Simulation summary

When an O atom (bonded to 3 In and 1 Ga; 3.26 Å from the defect) at interstitial H (charge +1; as a hydroxyl; nearest metals Zn at 2.3 Å, In at 2.7 Å, In at 2.7 Å, In at 2.8 Å and Zn at 3.0 Å) in amorphous InGaZnO4 (cooled at 3 K/ps) is calculated with r²SCAN (remark: not checked against measurements; a learned potential made the glass; without the cell's charged background, about 0.2 eV higher per unit of positive charge; with the core hole its sign may differ), the initial-state O 1s core-level shift (CLS) from the mean O binding energy in the defect-free film is 0.40 eV and the ΔEB(O 1s, initial state) with respect to the same site in the defect-free cell is -0.03 eV.

When an O atom (bonded to 1 In, 1 Ga and 1 Zn; 1.76 Å from the defect) at interstitial H (charge -1; as a hydroxyl; nearest metals In at 2.5 Å, In at 2.7 Å, Zn at 2.8 Å, Zn at 2.8 Å and In at 2.9 Å) in amorphous multicomponent oxide with In, Ga and Zn cations in a mole ratio of 2:1:1 is calculated with r²SCAN (remark: not checked against measurements; a learned potential made the glass; the structure isn't a minimum in HSE06; metals trap two of the electrons, and in HSE06 such forms are almost never as stable as charge +1; includes a lasting rearrangement of the glass; without the cell's charged background, about 0.2 eV higher per unit of positive charge; with the core hole its sign may differ), the initial-state O 1s core-level shift (CLS) from the mean O binding energy in the defect-free film is 0.07 eV and the ΔEB(O 1s, initial state) with respect to the same site in the defect-free cell is 0.51 eV.